{"formula": "amorphous germanium-antimony-selenium (6 at.% Ge, 45 at.% Sb and 49 at.% Se)", "xc": "r²SCAN+rVV10", "remark": "a learned potential made the glass", "mass density [g/cc]": 5.33}